According to SOGGA, platinum substituting for niobium in A15 Nb₃Sn [Pm3̄n, no. 223] (1 in 24) (remark: doubtful: it includes the strain energy of another functional's geometry) has a substitution energy of -1.1 eV.